DFT results

clean AlAs(110), band of the C-C stretch of CH3 bonded to C (mixed with the rock of CH3 bonded to C; one mode per cell) at the reacting site after the step AsH2C(CH3)3(g) → AsHC(CH3)3* + H* (at two bonded surface atoms (bare Al and bare As)), 1.4 nm² cell by rev-vdW-DF2 (remark: the product may have lower forms) → average interatomic distance in the bonds that stretch 1.529 Å
silanol-terminated SiO2 (α-cristobalite, (101) face) with 4.9 single ≡Si–OH sites per nm², O atom (in C3H8ClOSi; bonded to H and Si; accepting an H bond from O, donating an H bond to O) of the adsorbed product of the step O-Si(nPr)Cl2* + H2O → O-Si(nPr)Cl(OH)* + HCl (earlier: Si(nPr)Cl3 binds at O-H and loses Cl as HCl), coverage 0.61 per nm² by r²SCAN on r²SCAN+rVV10 geometries (remark: the product may have lower forms) → Bader charge on O in the ground state -1.48 e, final-state Bader charge of O, including the core-hole charge -0.89 e, adsorbate Bader electron gain in the core-hole state (overstates charge transfer) 0.13
amorphous phase of In-Ga-Zn-O with 1:1:2 cation stoichiometry, Ga atom (with a share of the trapped electrons; neighbours O at 1.89, 1.92 and 1.93 Å; nearest metal Ga at 2.47 Å; 1.39 Å from the defect) at an O vacancy (charge 0; the missing O was bonded to 2 Ga and 1 Zn; nearest metals Ga at 1.4 Å, Ga at 1.4 Å, Zn at 2.1 Å, In at 3.1 Å and Zn at 3.2 Å) by r²SCAN ΔSCF (remark: not checked against measurements; a learned potential made the glass) → XPS chemical shift ΔEb of the Ga 2p level relative to its mean in the defect-free film 0.11 eV
the reaction Ir(EtCp)(cod)* → Ir(EtCp)* + cod* on Ir(111) precovered with 5.0 O per nm², 1.61 nm² cell, cod: 1,5-cyclooctadiene by harmonic transition-state theory on optB88-vdW//rev-vdW-DF2 (remark: the same calculation in rev-vdW-DF2 missed its lab check on clean surfaces' barriers; the barrier may be too high, as the path starts above the reactants' lowest state; any barrier to entering the layer is left out; DFT didn't follow the whole path; may be too fast, as any rise to the separated fragments isn't counted) → log10 of the probability of reaction per impinging gas molecule at 300 °C, provided the layer does not block it -5.0
amorphous HfO2 with 6.7 OH per nm², reaction [C2H5S]* + HfCp(NMe2)3 → NMe2* + [C2H5S]Hf(C5H5)(NMe2)2 (HfCp(NMe2)3 = (cyclopentadienyl)tris(dimethylamido)hafnium) at a full inhibitor layer of ethanethiol (bound by EtSH + OH* → C2H5S* + H2O; 3.3 per nm²), 1.19 nm² cell, gas at 10 Pa by transition-state theory on ωB97M-V//r²SCAN+rVV10 (remark: not checked against measurements; an unconfirmed saddle; one patch of a glass that a learned potential made; with estimated vibrations) → log k (base 10, k in s⁻¹) for the surface reaction from the adsorbed state at 250 °C -1.6
a-InGaZnO4 (cooling rate 270 K/ps), In atom (bonded to 5 O at 2.00 to 2.48 Å), defect-free, quenched sample 6 by LAK on r²SCAN geometries (remark: such values missed their lab check, which had only other elements; a learned potential made the glass) → QCC C_Q for In-115 361 MHz
SiFClBrI → SiClBrI + F (gas phase) by B2GP-PLYP-D3(BJ)//ωB97X-D3(BJ) (remark: not checked against measurements) → dissociation energy at 0 K 6.29 eV
silicon–oxygen bond rupture in a cluster model of P2O5–SiO2 glass, Si(OH)3-OPO(OH)2, on reaction with the OH⁻ anion in aqueous media, 3 further explicit waters, etchant at 1 mol/L, associative path by PBE0-D3(BJ)/SMD//B3LYP-D4 (remark: this method missed its lab check; the change with temperature is unreliable) → common logarithm of the transition-state theory (TST) rate per bond per second in 1 molar etchant at 80 °C 5.5
Ga DB (As_2O back-bonded) near Al2O3/GaAs(001) with Ga termination, 0.8 Å into the GaAs from interface 1, the upper cation-terminated (001) face of GaAs against Al2O3, total charge 0, reaction: Ga• + HF → Ga-F + H by DFT (r2SCAN) (remark: one path at one site in one model; the released atom ends up bonded, not free; the start is hardly a minimum; not checked against measurements) → EIS relative to neutral DB + HF(g) -0.14 eV
Ga–As oxidation by H2O2(aq) in GaAs modeled as the Ga(OH)2(H2O)-AsH2 cluster, 2 further explicit waters, etchant at 1 mol/L, multistep oxidation by B3LYP-D4/C-PCM (remark: this method missed its lab check; B3LYP-D4 and ωB97M-V disagree, so the saddle may be misplaced; the metal has fewer neighbors than in many solids, so may react far more easily than its film; the metal may hold too few waters; ωB97M-V's barriers on metals are below measured ones) → increase in Gibbs energy at 25 °C across the pair of points setting the barrier in ωB97M-V 64.5 kJ mol⁻¹
clean cobalt (0001) surface, H2 adsorbed, 0.84 nm² cell by optB88-vdW//r²SCAN+rVV10 (remark: not checked against measurements) → ΔE_ads for the molecularly adsorbed state (negative = stable) -0.21 eV
otherwise hydrogen-terminated Si(110) surface, band of the Ge-H stretch of GeH3 bonded to Si (mixed with the Si-H stretch of SiH bonded to three Si; one mode per cell) at the reacting site before the step GeH3* → GeH* + H2(g) (at two bonded surface atoms (Si-GeH3 and Si-H)), 1.3 nm² cell by r²SCAN+rVV10 (remark: not checked against measurements; this method's intensities are noisy on Si and Ge, and weak ones by twofold or more) → infrared intensity per cell for polarization perpendicular to the surface 7.2 km/mol
amorphous phase of In-Ga-Zn-O with 5:1:6 cation stoichiometry, O atom (bonded to 2 In and 2 Zn at 1.91 to 2.32 Å), defect-free, quenched sample 4 by HSE06 on r²SCAN geometries (remark: such values missed their lab check; a learned potential made the glass; the sign means little, as η is near 1) → ¹⁷O QCC (C_Q) 2.60 MHz
clean ruthenium (0001) surface, hexamethyldisilazane adsorbed, 1.01 nm² cell by r²SCAN+rVV10 → d_min(H_molecule–Ru_surface) 2.01 Å, net QTAIM (Bader) charge of the adsorbed species 0.00 e
isolated neutral H–P atom pair, lowest electronic state found, head-on collision, by centre-of-mass energy by scalar-relativistic Hartree-Fock (remark: not checked against measurements) → r_min(E = 1 eV) 1.026 Å, r_min(E = 3 eV) 0.956 Å, r_min(E = 10 eV) 0.815 Å, r_min(E = 30 eV) 0.634 Å, r_min(E = 100 eV) 0.4041 Å, r_min(E = 300 eV) 0.2285 Å
reactant complex of the gas-phase oxidative addition Rh(EtCp)(CO) + HCl → RhH(EtCp)Cl(CO), singlet by ωB97X-D3(BJ) → r_Cl–H (bond cleaved in the reaction) 1.29 Å, MBO of the Cl–H bond that breaks in the reaction 0.94, Rh–Cl distance (bond formed in the reaction) 2.42 Å, Mayer bond order (MBO) of the Rh–Cl bond created during the reaction 0.41, Rh–H distance (bond formed in the reaction) 3.01 Å, Mayer bond order (MBO) of the Rh–H bond created during the reaction 0.00
the gas-phase dissociative electron attachment e⁻ + IrF4 → IrF3 + F⁻ by r²SCAN-D4//ωB97X-D3(BJ) (remark: not checked against measurements) → thermodynamic threshold energy at 0 K 1.00 eV
magnesium monoxide, Sn at the Mg position, neutral by r²SCAN + T-matrix and Boltzmann transport (remark: this method missed its lab check) → lattice thermal conductivity at room temperature for a defect concentration of 1 × 10¹⁷ cm⁻³ 53.7 W/(m·K), lattice component of the thermal conductivity at room temperature with 1 × 10¹⁸ defects per cm³ 53.4 W/(m·K), lattice thermal conductivity (LTC) with 1 × 10^19 defects/cm^3 at room temperature 50.2 W/(m·K), κL at room temperature with 1 × 10²⁰ defects/cm³ 36.0 W/(m·K), lattice thermal conductivity (LTC) with 1 × 10^21 defects/cm^3 at room temperature 14.5 W/(m·K)
oxygen-deficient m-HfO2, S.G. P21/c, 1.56% of the oxygen sublattice vacant without charge compensation, clamped to the polar phase's (001) plane at 0% biaxial strain, in its own lowest orientation, Hf32O63 cell by DFT (PBEsol) (remark: not checked against measurements) → one third of the trace of the static dielectric tensor at fixed strain 18.3, clamped static out-of-plane κ for the long axis along the film normal and the 2-fold axis in the film plane 15.2, direction-averaged optical permittivity 5.15, lowest principal clamped static permittivity ε^S 14.8, intermediate principal static dielectric constant at constant strain 19.5, largest principal static dielectric constant at fixed strain 20.6
the reaction SiF2(CH3)2* → SiF(CH3)2* + F* on W(110) by optB88-vdW//rev-vdW-DF2 (remark: the same calculation in rev-vdW-DF2 missed its lab check; DFT didn't follow the whole path) → reaction barrier measured from the adsorbed reactant 0.37 eV, ETS relative to the gas-phase reactant -0.16 eV
second transition state in the aqueous cleavage of the Si-N bond of Si(OH)2-NH in the ring Si(OH)2NH(SiH2NH)2 (a cluster model of silicon nitride) by acid hydrolysis with H3O⁺, 3 further explicit waters, etchant at 1 mol/L, associative path; at this point: 2 H transfers by B3LYP-D4/C-PCM → r(Si–N_leaving) 2.037 Å, magnitude of the imaginary vibrational frequency 523 cm-1
Cl_O in the TiN(001)–m-ZrO2(010)–TiN(001) capacitor stack with 5.5 surplus O per nm², 10.4 Å from the electrode's outer plane at interface 1, in the monoclinic ZrO2, at a site bonded to 3 Zr, 9.2×10¹³ per cm² by hybrid DFT (HSE06) (remark: one site in one model; not checked against measurements) → E_f(EF,electrode) relative to molecular Cl2 and molecular O2 4.45 eV
adsorbed O atom on O-precovered Mo(110), precoverage 4.6 × 10¹⁴ cm⁻², 1.75 nm² cell by r²SCAN+rVV10//rev-vdW-DF2 (remark: the same calculation in rev-vdW-DF2 missed its lab check on clean surfaces; the clean surface's cell may differ in width) → change in adsorbate binding energy from the clean surface (positive = weakened, negative = strengthened) 0.15 eV
bare TiN(100), reaction [C4H9S]* + RuO4 → [C4H9S]ORuO3* at a full inhibitor layer of butanethiol (bound by BuSH → C4H9S* + ½ H2; 5.6 per nm²), 1.78 nm² cell by optB88-vdW//r²SCAN+rVV10 (remark: not checked against measurements; the reference layer relaxed to a lower form; the top may be a constrained point on the way into the layer) → apparent activation energy relative to the separated reactants 0.58 eV